Computed values

α-In2Se3 bilayer whose upper layer (4-fold side up) shifts laterally from BaCcB to CbAaC over an AbBcA lower layer (4-fold side down), with +2% biaxial strain applied, stacking notation starts at the bottom, capitals mark anions by rev-vdW-DF2 (remark: not checked against measurements) -> a (fixed at the monolayer value for the given strain) 4.138 angstrom, change in the electrostatic potential offset (upper vacuum plateau minus lower) -65.9 mV, switchable P_2D (half the absolute change in vertical dipole per area) 0.292 pC/m, 2D elastic tensor component C11 of one layer 57.4 N/m, 2D elastic tensor component C12 of one layer 21.7 N/m
O vacancy with added F near the interface of HfO2/SiO2 on Si0.75Ge0.25(001) strained to Si, within the amorphous SiO2 network, 0.1 Å beyond interface 1, where the upper (001) surface of Si0.75Ge0.25 joins it by HISS (remark: one site in one model; not checked against measurements) -> binding energy E_b referenced to an isolated F atom, positive for a bound state, with the defect charge unchanged at 0 3.88 eV, binding energy E_b referenced to an isolated F atom, positive for a bound state, with the defect charge unchanged at -1 6.40 eV, binding energy of F in the p-type limit (E_F at the Si0.75Ge0.25 VBM, free-atom reference, positive if bound) 4.79 eV, E_bind(F) (isolated-atom reference, exothermic positive, E_F at midgap of Si0.75Ge0.25) 4.20 eV, F removal energy referenced to the free atom at E_F = E_v + E_g of Si0.75Ge0.25 (positive if bound) 4.41 eV
LiNbO3-type LiTaO3, titanium dopant on a lithium site by DD-RSH-CAM (remark: this method missed its lab check) -> highest stable defect charge state 3 e, lowest stable charge state -1 e
amorphous Si3N4 with 4.3 NH2 and 4.3 NH per nm², HfCl4 adsorbed on a full inhibitor layer of 1,2,4-triazole (bound by triazole + NH2* → C2H2N3* + NH3; 3.4 per nm²), less one molecule per cell,, 1.16 nm² cell by HSE06-D3(BJ)//r2SCAN+rVV10 (remark: not checked against measurements; one patch of a glass that a learned potential made; the slab has a lower form) -> adsorption energy for molecular (undissociated) adsorption, negative if favorable -2.07 eV
hydrolytic cleavage of the silicon–oxygen bond of the SiO2 model compound Si(OSiH3)F2-OSiH3 facilitated by aqueous HF, extra explicit waters: 3, etchant: 1 M, mechanism: associative by ωB97M-V/SMD//B3LYP-D4 (remark: this method missed its lab check) -> Gibbs free energy of the fourth intermediate (adduct) relative to the separated reactants at 25 °C 55.0 kJ/mol, ΔG‡ of TS4 (Si–O bond scission) measured from the separated reactants at 25 °C 58.4 kJ/mol, Gibbs free energy of the product complex relative to the separated reactants at 25 °C 39.2 kJ/mol
amorphous TiO2 surface with an OH density of 4.1 nm⁻², reaction O-H* + HfCl4 → O-HfCl3* + HCl at a full inhibitor layer of acetic acid (bound by AcOH + OH* → C2H3O2* + H2O; 4.1 per nm²), less one molecule per cell,, 1.46 nm² supercell by r2SCAN+rVV10 (remark: not checked against measurements; one patch of a glass that a learned potential made) -> transition-state energy referenced to the reactants at infinite separation -0.62 eV, energy barrier with respect to the adsorbed state 0.57 eV, change in transition-state energy due to the inhibitor (inhibited − uninhibited, most favorable site on each) 0.85 eV, ΔE_rxn (separated reactants → adsorbed products) -0.72 eV, ΔE, separated reactants → separated products -0.40 eV
α-quartz SiO2(0001) with 9.7 geminal silanols per nm², then modified (added HCl: 4.2 per nm²), recoil ejection of H3O from the surface, kick along the outward normal to the group H3O as a whole, which has no covalent bonds to the surface and whose O is outermost, 1.44 nm² cell at 0 K, one trajectory after a recoil of 7.099 eV by r2SCAN molecular dynamics -> maximum displacement magnitude among slab atoms when the H3O has just cleared the surface 0.14 angstrom
MgO (space group Fm-3m, cubic), PKA on the Mg sublattice, one 39.1 eV recoil event along [-0.03 0.87 1] in a 184-atom cell at 0 K, 6-fold coordinated by O, launched 41° from the vector to a bonded neighbour, initial line of flight passing 0.2 Å from the Mg atom 3.0 Å ahead by r2SCAN molecular dynamics -> time of maximum potential energy 69.3 fs, displacement of the primary knock-on atom from its lattice site at maximum potential energy 2.07 angstrom, Mg–Mg distance of closest approach in the simulation cell 1.26 angstrom, minimum Mg–O pair separation r_min attained in the simulation box 1.48 angstrom, O–O distance of closest approach in the simulation cell 2.39 angstrom
aqueous [In(C3H11N2)(OH)(H2O)4]³⁺, octahedral, singlet, ligand bound by 1 amine N, protonated at amine N; ligand, in any protonation state: 1,3-diaminopropane by B3LYP-D4/C-PCM with no outer waters -> In-N(amino) bond length 2.233 angstrom, In–O(hydroxide) bond distance 2.072 angstrom, shortest In–O_w bond distance 2.256 angstrom, longest In–OH2 bond length 2.265 angstrom
the gas-phase reaction SiMe3(NHSiMe3) + HF → SiMe3F + SiMe3(NH2) by transition-state theory on CCSD(T)//PBE0-D3(BJ) (remark: not checked against measurements; the barrier from the reactants' complex may be much higher) -> log10 of the pseudo-first-order rate constant in s⁻¹ at 100 Pa of co-reactant and 200 °C -4.1, log10 of the pseudo-first-order rate constant in s⁻¹ at 100 Pa of co-reactant and 300 °C -3.0, log10 of the pseudo-first-order rate constant in s⁻¹ at 100 Pa of co-reactant and 400 °C -2.3
wurtzite GaN with Zn on 8.33% of the cation sites and Ta on 4.17% of the cation sites, stress-free, one quasi-random Ga42Zn4Ta2N48 cell by PBEsol (remark: the same calculation in r2SCAN+rVV10 missed its lab check) -> electronic dielectric constant in the basal plane 6.11, extraordinary component of the high-frequency dielectric tensor, E ∥ c 6.31
a-InGaZnO (In:Ga:Zn = 2:2:1), In atom (bonded to 6 O; 2.63 Å from the defect) at interstitial H (charge -1; as a hydroxyl; nearest metals Ga at 2.6 Å, In at 2.6 Å, Ga at 2.6 Å, In at 2.7 Å and Ga at 3.1 Å) by r²SCAN (remark: such values missed their lab check, which had only other elements; a learned potential made the glass; it may ionize in a larger cell; metals trap two of the electrons, and in HSE06 such forms are almost never as stable as charge +1) -> ¹¹⁵In NQCC (C_Q) -213 MHz, quadrupolar asymmetry parameter η_Q 0.27
Ti5Si3 (space group P63/mcm, hexagonal), substitutional Ti on the Si sublattice paired with a single Si vacancy by RPBE + transition-state theory with r2SCAN vibrations (remark: the same calculation in r2SCAN missed its lab check on diffusion in compounds) -> log10 of the defect diffusion coefficient along the c axis in cm²/s at 300 °C -20.4
β-Ga2O3 (space group C2/m), C on O's site next to Si on Ga's site, in its lowest form at each charge by HSE06 (remark: not checked against measurements) -> lowest eigenvalue of the elastic dipole tensor in charge state -1, with the Fermi level at the VBM (positive for lattice expansion) 1.9 eV, intermediate principal value of the elastic dipole tensor (positive = expansive) for charge state -1, Fermi level at the VBM 2.0 eV, largest elastic dipole eigenvalue at charge -1, Fermi energy at the valence-band maximum (positive if the lattice expands) 7.1 eV
amorphous InGaZnO4 (cooled at 270 K/ps), O atom (neighbours Ga at 1.89 Å (which has 5 O), Ga at 1.92 Å (4 O), Zn at 1.93 Å (4 O); 3.53 Å from the defect) at interstitial H (charge -1; as H on metal; nearest metals Ga at 1.7 Å, Zn at 1.8 Å, Zn at 2.6 Å, In at 3.0 Å and Ga at 3.1 Å) by HSE06 on r2SCAN geometries (remark: such values missed their lab check; a learned potential made the glass; usually not the lowest form at this charge) -> C_Q (e²qQ/h) of ¹⁷O 5.69 MHz, quadrupolar asymmetry parameter η_Q 0.32
zinc-blende GeSi (space group F-43m, cubic), arsenic interstitial by DD-RSH-CAM (remark: a lower state may be missing; this method missed its lab check) -> highest stable defect charge state 1 e, lowest stable charge state -1 e
Si vacancy near the SiO2/Si0.75Ge0.25(001) interface (Si0.75Ge0.25 strained to Si), 2.0-Å depth into Si0.75Ge0.25 relative to interface 2, bonded to 4 Si atoms by TASK (remark: one site in one model; shallow levels aren't counted; the defect moves or rebonds away from this site; includes a wider rearrangement of the stack) -> charge state stable throughout the band gap of Si0.75Ge0.25 0.00 e
gaseous AsH2(OEt), name: ethoxyarsine by binary-encounter-Bethe (BEB) theory on Hartree-Fock orbitals with an ωB97M-V threshold (remark: not checked against measurements) -> k_iz (Maxwellian, T_e = 2 eV) 2.2e-16 m³/s, k_iz (Maxwellian, T_e = 3 eV) 1.9e-15 m³/s, k_iz (Maxwellian, T_e = 5 eV) 1.3e-14 m³/s, k_iz (Maxwellian, T_e = 10 eV) 7.3e-14 m³/s
gas-phase Zn(C2H5)2···Al(CH3)3 adduct formed prior to ligand exchange to Zn(C2H5)(CH3) and Al(C2H5)(CH3)2, in the singlet electronic state by PW6B95-D3(BJ)//ωB97X-D3(BJ) (remark: not checked against measurements) -> relative enthalpy at 298 K (vs. separated reactants) -44.9 kJ/mol
Si, substitutional scandium, ground-state structure at each charge state q by HSE06 -> E(0/-) - E_VBM 0.36 eV, pressure coefficient of ε(0/-1) − E_V 16 meV/GPa, pressure derivative of the (0/-1) level depth below the conduction-band minimum -34 meV/GPa
bare (100) face of TiN, reaction Mo(PhEt)2 → Mo(PhEt)* + PhEt* (Mo(PhEt)2 = bis(ethylbenzene)molybdenum) at a full inhibitor layer of butanal (bound by butanal → C4H7O* + ½ H2; 5.6 per nm²), 1.78 nm² supercell by r2SCAN+rVV10 (remark: not checked against measurements; a structure isn't fully relaxed; a surface atom is drawn up, over an unknown barrier; from a constrained structure, not a true saddle; the inhibitors move aside, over an unknown barrier) -> transition-state energy referenced to the reactants at infinite separation 7.32 eV, change in transition-state energy due to the inhibitor (inhibited − uninhibited, most favorable site on each) 7.34 eV
anatase polymorph of TiO2 doped substitutionally with 1 Al (for Ti) and interstitially with 1 H per 8 formula units, most favorable arrangement found, P1 symmetry, no external stress, a ≤ b in the ideal anatase frame by PBEsol (remark: not checked against measurements; includes local shifts around the defects) -> mean polar off-centring of titanium along the a axis 0.020 angstrom, mean polar displacement Δ_Ti along b 0.016 angstrom, mean Ti polar displacement along the c axis 0.034 angstrom, ionic polarisation (point-charge model, formal valences) 5.0 μC/cm²
polar o-HfO2 with 18.8% of the cations replaced by La and 4.69% of the O sites left vacant as compensation, fully relaxed (zero stress), one Hf26La6O61 SQS realization, single ferroelectric domain, Voigt axes 1 ∥ long lattice vector and 3 ∥ P counted from fluorite by HSE06 (remark: not checked against measurements; the polar phase is strongly distorted) -> C44 78 GPa, C55 67 GPa, C66 69 GPa
(Ca, Ge)-codoped w-GaN with Ca on 16.7% and Ge on 16.7% of cation sites, cell and ions relaxed to zero stress, one Ga32Ca8Ge8N48 SQS cell, single ferroelectric domain by r2SCAN+rVV10 (remark: not checked against measurements) -> piezoelectric coefficient e33 0.86 C/m², piezoelectric coefficient e31 -0.46 C/m², piezoelectric coefficient e15 -0.32 C/m², clamped-film piezoelectric coefficient e31,f -0.76 C/m²
AlMe2Cl adsorbed on bare tetragonal SrTiO3(001), SrO-ended, molecular adsorption, coverage 0.83 nm⁻² by ωB97M-V//r2SCAN+rVV10 (remark: not checked against measurements; the real surface's reconstruction is left out; counts from the monomer, though the vapour can be largely dimers) -> ΔE_ads (negative means binding) -3.72 eV
amorphous HfOF2, reaction Hf* + 4 F* + CH4(g) → Hf vacancy + HfF3(CH3)(g) + HF(g) at a top Hf atom (originally bonded to 6 F), 1.39 nm² surface cell by r2SCAN+rVV10 (remark: this method missed its lab check on which materials etch; one site of one small amorphous model) -> overall energy of reaction per atom etched 5.23 eV
gas-phase dissociative electron attachment e⁻ + Si(OH)2(OMe)2 → Si(OH)2(OMe)⁻ + OCH3 by CCSD(T)//ωB97X-D3(BJ) (remark: not checked against measurements) -> 0 K thermochemical threshold energy 4.02 eV
O vacancy close to the GaN(0001)/Al2O3 interface, 2.7 Å into the amorphous Al2O3 from interface 1, the Ga face, (0001), of GaN against Al2O3, total charge 0, reaction: the O vacancy + H2 → 2 H on its cations by HISS (remark: one path at one site in one model; not checked against measurements) -> reverse barrier 1.82 eV
Al3Ti (space group I4/mmm, tetragonal), D0_22-ordered, no deviation from stoichiometry by PBEsol + transition-state theory with r2SCAN vibrations (remark: the same calculation in r2SCAN missed its lab check on diffusion in compounds; a lower path may exist) -> Arrhenius activation energy of the c-axis mass-transport diffusion coefficient of Al (not the tracer coefficient) at 300 °C 3.54 eV, lg D of Al parallel to c at 100 °C, mass-transport diffusivity rather than tracer diffusivity, D in cm² s⁻¹ -48.2, lg D of Al parallel to c at 300 °C, mass-transport diffusivity rather than tracer diffusivity, D in cm² s⁻¹ -31.5, lg D of Al parallel to c at 400 °C, mass-transport diffusivity rather than tracer diffusivity, D in cm² s⁻¹ -26.8
ligand redistribution TiI4(g) + Al(CH3)3(g) → Ti(CH3)I3(g) + Al(CH3)2I(g) by ωB97M-V//ωB97X-D3(BJ) (remark: not checked against measurements; one step's saddle wasn't found in DFT) -> singlet TS enthalpy at 298 K with respect to the isolated reactants (step 1 of 2) -1.5 kJ/mol
borosilicate glass with four B for every 15 Si, containing one interstitial Al atom, +1 charge state, average over supercells by r²SCAN (remark: the glass is a bond-switching model) -> Bader charge of aluminum (Al) at the saddle point of the diffusion hop 2.41 e, total magnetic moment at the transition state of migration 0 Bohr magnetons, shortest interatomic distance to Al at the migration transition state 1.68 angstrom, strain energy of the glass at the transition state of migration 9.31 eV
(CH3)2NNH2(ads) on W(110) by RPBE//rev-vdW-DF2 (remark: the same calculation in rev-vdW-DF2 missed its lab check on binding energies) -> Gibbs adsorption energy within the harmonic approximation at 200 °C and 10 Pa 0.67 eV, Gibbs adsorption energy within the harmonic approximation at 300 °C and 10 Pa 0.95 eV, Gibbs adsorption energy within the harmonic approximation at 400 °C and 10 Pa 1.22 eV